## gaseous WO2Me2, name: dimethyldioxotungsten
PBE0-D3(BJ)//ωB97X-D3(BJ) results
remark: not checked against measurements
vertical ionisation energy (VIE): 10.71 eV
AIE: 10.37 eV
vertical first electron affinity: 0.69 eV
adiabatic electron affinity (EA_a): 1.13 eV
anion VDE: 1.85 eV

## the gas-phase reaction GeH2(C2H4) → GeH2 + C2H4
CCSD(T)//PBE0-D3(BJ) results
remark: not checked against measurements
reaction enthalpy for bond cleavage at 298 K: 74.1 kJ/mol

## clean Si0.75Ge0.25(001)-(2×1) surface of a layer commensurate with the silicon lattice (−1.0% in-plane strain), reaction SiH4(g) → SiH3* + H* (dissociative adsorption) at the two atoms of one dimer (bare Si and bare Si), 2.36 nm² cell
HSE06-D3(BJ)//r2SCAN+rVV10 results
remark: r2SCAN+rVV10 missed its lab check on barriers; one random arrangement of the alloy
activation energy from the adsorbed state: 0.37 eV
relative energy of the transition state (zero = separated reactants): -0.18 eV
barrier for the reverse reaction: 2.09 eV

## WF6 on the clean Ti-terminated TiN(111) surface, coverage 1.08 per nm², reacted: split into WF4 (on Ti) and 2 × F (on Ti), 2 W-F bonds opened
vdW-DF2 results
remark: the same calculation in r2SCAN+rVV10 missed its lab check; other products may be lower
adsorption energy of the reacted state relative to the gas-phase molecule (negative if exothermic): -7.46 eV

## hydroxyl-covered (0001) face of alpha-Al2O3 with 15.3 bridged OH groups/nm², band of the O-H stretch of hydrogen-bonded OH bonded to two Al (mixed with the O-H stretch of weakly hydrogen-bonded OH bonded to two Al; the highest in wavenumber of 3 such; one mode per cell) at the reacting site after the step O-H* + SiMe3Cl → O-SiMe3* + HCl, 1.4 nm² cell
r2SCAN+rVV10 results
remark: not checked against measurements; the product may have lower forms
infrared intensity per cell for polarization perpendicular to the surface: 50 km/mol

## a-In2O3, O atom (bonded to 4 In; 3.53 Å from the defect) at interstitial H (charge -1; as a hydroxyl; nearest metals In at 2.7 Å, In at 2.8 Å, In at 2.9 Å, In at 3.0 Å and In at 3.1 Å)
DFT-r2SCAN results
remark: not checked against measurements; a learned potential made the glass; it may ionize in a larger cell; metals trap two of the electrons, and in HSE06 such forms are almost never as stable as charge +1; without the cell's charged background, about 0.2 eV higher per unit of positive charge; with the core hole its sign may differ
O 1s XPS binding energy shift (initial-state approximation) referenced to the mean of all O sites in the defect-free film: 0.10 eV
initial-state ΔBE(O 1s) vs. the same atom without the defect: 0.03 eV

## hexagonal NaTl (sodium thallide) (space group P63/mmc, no. 194), r2SCAN structure
r2SCAN + spin-orbit coupling results
remark: its Fermi surface is small, so slight doping could change this greatly
average Fermi velocity: 4.98 ×10⁵ m/s

## Si at a Σ17(530)[001] STGB of bcc Mo, most stable interstitial site, one solute atom per 0.87 nm²
DFT-r2SCAN results
remark: this method missed its lab check
ΔE_seg (bulk Mo substitutional reference, negative = exothermic segregation): -0.43 eV

## clean wurtzite ZnO(10-10) surface, etch step COF2(g) → COF (on 1 O and 1 Zn) + F (on 2 Zn) (COF2 breaking its C-F bond), 1.34 nm² cell
RPBE//r2SCAN+rVV10 results
remark: not checked against measurements; the path starts from an adduct
pre-reaction adsorption energy (negative = favorable): -0.47 eV

## ZnO in the P63mc structure containing 8.8×10²⁰ gallium impurities per cubic centimeter on 2.08% of the zinc lattice positions, periodic array of neutral dopants, at the undoped r2SCAN lattice, no spin-orbit coupling
HSE06 on r2SCAN geometries results
remark: not checked against measurements
EF − EC (undoped host with the same number of electrons in jellium): 1.038 eV

## a-InGaZnO (In:Ga:Zn = 3:2:1), O atom (neighbours Ga at 1.82 Å (which has 4 O), Zn at 2.05 Å (4 O), Zn at 2.12 Å (5 O), In at 2.18 Å (5 O); 2.57 Å from the defect) at an O vacancy (charge 0; the missing O was bonded to 2 In and 1 Ga; nearest metals In at 1.7 Å, In at 1.8 Å, Ga at 2.4 Å, In at 3.0 Å and Ga at 3.4 Å)
HSE06 on r2SCAN geometries results
remark: such values missed their lab check; a learned potential made the glass; the sign means little, as η is near 1
electric quadrupole coupling constant C_Q of the O-17 nucleus: 2.51 MHz
EFG tensor asymmetry: 0.95

## amorphous InGaZnO4 of low density (4.75 g/cm³), O atom (bonded to 1 In, 2 Ga and 1 Zn at 1.88 to 2.61 Å), defect-free, quenched sample 4
DFT-r2SCAN results
remark: such values missed their lab check; a learned potential made the glass
electric quadrupole coupling constant C_Q of the O-17 nucleus: 2.57 MHz
EFG tensor asymmetry: 0.65

## formation of surface-bound Al(CH3)2 and acac fragments from Al(acac)(CH3)2 adsorbed on the Al/Rh-terminated (110) facet of RhAl, acac: acetylacetonate
RPBE//rev-vdW-DF2 results
remark: only an estimate, as no saddle converged
apparent activation energy relative to the gas-phase reactant: 1.57 eV

## hafnon (hafnium silicate), carbon interstitial defect
r2SCAN with HSE06 band edges results
remark: a lower state may be missing; such peaks were too low in GaN
emission maximum assuming radiative hole capture by a center of charge +1: 1.71 eV

## cubic RuSi (ruthenium monosilicide) (space group Pm-3m, no. 221), freestanding (100) thin film (t = 1.02 nm), 7 atomic layers, both faces Si-terminated, 300 K, current along [011]
RPBE on rescaled r2SCAN geometries results
remark: not checked against measurements; functionals differ widely on its moments
Sharvin conductance per unit width: 10.6 G₀/nm
ballistic Landauer conductance per cross-sectional area G/A: 0.798 ×10¹⁵ S/m²
ratio of ballistic conductance per cross-sectional area to that of the bulk: 1.81
bulk-normalized conductivity (CRTA, same τ as bulk): 0.887

## bare RuAl(110), F atom (bonded to C; one of 2 alike) of intact adsorbed CF3, coverage 1.00 per nm²
PBEsol ΔSCF on r2SCAN+rVV10 geometries results
remark: not checked against measurements; at best metastable, as a reacted form is lower
F 1s binding energy shift relative to F bonded to H in gas-phase HF (work function of the adsorbate-free surface added): -3.42 eV

## thermal ALD of Mo3Si on Si-terminated Mo3Si(110) using MoF6, SiHCl3 and H2 in sequence, doses: 10 Pa for 2 s then 100 Pa for 10 s then 100 Pa for 10 s, with 5 s purges
a mean-field microkinetic model on optB88-vdW//rev-vdW-DF2 (worse than guessing on published processes) results
remark: this model missed its lab check; some by-products' volatility is assumed; saturation is unsure, as dense layers rebuild the surface; self-limited growth, off the film's composition; the amount may depend on the film's assumed reach
net Mo atom uptake per ALD cycle at 300 °C: 4.6 atoms/nm²
net Si atom uptake per ALD cycle at 300 °C: 5.1 atoms/nm²
net Mo atom uptake per ALD cycle at 400 °C: 7.6 atoms/nm²
net Si atom uptake per ALD cycle at 400 °C: 13 atoms/nm²

## polar orthorhombic (Pca21) ZrO2 with La on 6.25% of the cation sites and compensating vacancies on 1.56% of the O sites, (111) film at -2% biaxial strain, one quasi-random Zr30La2O63 cell, single domain, axis 1 the long one and 3 along the polarization as counted from fluorite
DFT-r2SCAN results
remark: not checked against measurements
second-order elastic constant C11: 359 GPa
second-order elastic constant C22: 368 GPa
second-order elastic constant C33: 376 GPa
second-order elastic constant C23: 131 GPa
second-order elastic constant C13: 121 GPa
second-order elastic constant C12: 148 GPa

## the gas-phase reaction CH3CH2OH + cyclo[CH2SiH2CH2SiH2] → CH3CH2OSiH2CH2SiH2CH3, second reactant: a molecular model of a carbosilane ring of two Si; surface modeled: a low-k organosilicate
CCSD(T)//ωB97X-D3(BJ) results
remark: not checked against measurements
298 K activation enthalpy for the singlet channel measured from the separated-reactant asymptote: 108.1 kJ/mol

## rutile TiO2, (110) film at 0% biaxial strain, space group P42/mnm, the ideal rutile cell's axes a ≤ b, single domain at 0 K and fixed strain
r2SCAN+rVV10 with PBEsol's Born charges and ε∞ results
remark: this method missed its lab check; undoped rutile TiO2 comes out much too soft
isotropic average of the static dielectric tensor: 326
total (electronic + ionic) out-of-plane dielectric constant: 271
static k-value in the a direction: 271
static εr along b: 271
static dielectric constant along c: 436

## Mn impurity in the coherent twin boundary (Σ3 [1-10](111) symmetric tilt) of FCC Rh, substituting for Rh, 5.33 solute atoms per nm²
DFT (LDA) results
magnetic moment of the Mn impurity: 2.62 μB

## Al_5/MgO(100) (clean surface), lowest form found, unreacted with the surface
r2SCAN+rVV10 results
remark: this method missed its lab check; the program warned about an electronic state
cluster binding energy per atom vs. separated adatoms on the surface (positive = bound): 1.15 eV
energy to remove one atom from the cluster as an isolated adatom: 1.11 eV
formation energy per atom with respect to bulk metal: 1.12 eV
per-atom atomisation energy of the adsorbed cluster into gas-phase atoms, leaving the clean slab: 2.62 eV
fragmentation energy into adsorbed clusters of 3 and 2 atoms: 1.94 eV

## V_O defect in the interface region of a-SiO2 on a-InGaZnO4, interface model 2, 2.3 Å into the amorphous InGaZnO4 from interface 1, at a site bonded to 1 Ga + 1 In + 1 Zn
DFT-HSE06 results
remark: one site in one model
total spin magnetic moment (q = 0): 0.00 μB
smallest Ga-In spacing across the vacancy for defect charge 0: 2.63 angstrom

## freestanding (110)-oriented tetragonal ZrO2 (P42/nmc) thin film with a thickness of 6 cation layers, indexed on a 3.6 × 3.6 × 5.2 Å cell, 1×2 cell, bare, held to its symmetry
r2SCAN+rVV10 results
remark: not checked against measurements; keeps its phase only while its symmetry is held
mean QTAIM charge of the cations in cation plane 1 from the surface (top and bottom averaged): 2.60 e
mean QTAIM charge of the cations in cation plane 2 from the surface (top and bottom averaged): 2.67 e
mean QTAIM charge of the cations in cation plane 3 from the surface (top and bottom averaged): 2.69 e

## tetragonal SrAu2Ga2 (space group P4/nmm, no. 129), r2SCAN structure
r2SCAN + Boltzmann transport with a constant relaxation time results
remark: this method missed its lab check on Hall coefficients for a constant mean free path; the mean Hall coefficient's sign depends on the scattering that is assumed; so anisotropic that a polycrystal's value can lie far from the mean
weak-field ordinary Hall coefficient at 295 K with the magnetic field along the a axis: -0.149 ×10⁻¹⁰ m³/C
low-field ordinary RH (295 K, H ∥ c): -0.992 ×10⁻¹⁰ m³/C
ordinary ⟨RH⟩ (295 K, B → 0, orientation average): -0.430 ×10⁻¹⁰ m³/C

## bare W(110) surface, one impact of a neutral 15 eV Ar atom, incident along the normal, aimed at a point 0.1 Å from the highest W atom, on a line that passes 0.10 Å from W at the top and 1.48 Å from W 2.1 Å below the top, slab at 0 K, at the moment of the greatest force on the projectile
DFT-r2SCAN results
remark: not checked against measurements; one trajectory, not a mean
potential energy relative to the slab at rest and the projectile at infinity: 13.02 eV

## wurtzite CdS (space group P63mc), As on S's site
DFT-HSE06 results
remark: not checked against measurements
E_ZPL (electron capture, initial charge 0): 1.22 eV
Franck–Condon shift for electron capture at charge 0: 0.46 eV
average vibrational quantum for electron capture by a centre of charge 0: 23 meV
Huang–Rhys factor (lower bound) for electron capture in the 0 charge state: 19.7
classical electron capture barrier ΔEb (initial charge 0): 0.32 eV
luminescence peak if a centre of charge 0 captures an electron radiatively: 0.76 eV

## the gas-phase dissociative ionization e⁻ + Cu(acac)(CO) → Cu(acac) + CO⁺ + 2 e⁻, acac: acetylacetonato
B2GP-PLYP-D3(BJ)//ωB97X-D3(BJ) results
remark: not checked against measurements
0 K thermochemical threshold energy: 15.75 eV

## B-Lu codoped zincblende AlN with 8.33% and 8.33% of the cations replaced, respectively, stress-free, one quasi-random Al40B4Lu4N48 cell
DFT-r2SCAN results
remark: not checked against measurements
cell parameter a: 4.373 angstrom

## reaction of Si(OSiH3)(OH)F–OSiH3 (model compound for SiO2) with HF and the H3O⁺ ion that cleaves the Si–O linkage in water, 3 further explicit waters, etchant at 1 mol/L, its parts already together, associative path
DLPNO-CCSD(T)/CBS//B3LYP-D4 plus ωB97M-V/SMD solvation results
remark: this method missed its lab check
Gibbs free energy of activation ΔG‡ at 25 °C for the greatest climb from the reactants or any previously reached minimum: 62.4 kJ/mol
log10 of the pseudo-first-order Eyring rate constant per bond in s⁻¹ at 25 °C and 1 mol/L preassociated etchant: 1.9

## tetragonal P42/nmc ZrO2 co-doped with Sc on 12.5% of cation sites and F on 6.25% of anion sites, stress-free, one quasi-random Zr28Sc4O60F4 cell
DFT (LDA) results
remark: the same calculation in r2SCAN+rVV10 missed its lab check
energy referenced to the polar Pca21 structure: 20.2 meV per formula unit

## gas-phase silylation reaction ScBr3 + SiH4 → Sc(SiH3)Br2 + HBr
collision-limit rate theory on CCSD(T)//ωB97X-D3(BJ) results
remark: not checked against measurements; no saddle was found, and the real rate may be far lower
decadic logarithm of an upper limit on the reaction rate constant in cm³ per molecule per second at 100 °C in the high-pressure limit: -39.7
decadic logarithm of an upper limit on the reaction rate constant in cm³ per molecule per second at 200 °C in the high-pressure limit: -33.0
decadic logarithm of an upper limit on the reaction rate constant in cm³ per molecule per second at 300 °C in the high-pressure limit: -28.6
decadic logarithm of an upper limit on the reaction rate constant in cm³ per molecule per second at 400 °C in the high-pressure limit: -25.5